DFT results

CuLi (space group Pm-3m), on the lattice of PdLi | r2SCAN | calculated band gap E_g: 0.00 eV
Fe₂Pb₂OS₂F₂ (space group I4/mmm, No. 139), under an applied pressure of 2 GPa | MS0 | net magnetic moment μ: 0.87 μB/atom
Sn₂Au₂CaSr (space group P3̄m1, No. 164) | r2SCAN | c-axis resistivity–mean free path product: 29.94 10⁻¹⁶ Ω m²
SnCd₃Se₂Te₂ (space group Fmm2, No. 42) | MGGAC | density of states within about 0.2 eV of the Fermi energy: 0.110 states/eV per atom
Sc₂PSe (space group P4/mmm, No. 123) | PBEsol | electron-phonon resistivity at 300 K: 17.0 μΩ·cm
half-Heusler CuMgBi (space group F-43m) | PBEsol | formation energy per atom: -0.13 eV/atom
ordered AlP₀.₂Sb₀.₈ (space group I4̄, No. 82), +1.2% biaxial strain parallel to (001) | PET-OMAD-S (machine-learned potential) | average κ_L at 300 K: 22.18 W/m·K | lattice thermal conductivity perpendicular to the c axis at 300 K: 23.02 W/m·K | c-axis κ_lat at 300 K: 20.48 W/m·K | isotopically pure lattice thermal conductivity κ_pure at 300 K, averaged over x, y and z: 22.47 W/m·K
Ni₂W (space group Immm, No. 71), +2% biaxial strain parallel to (001) | HSE06 | calculated band gap E_g: 0.00 eV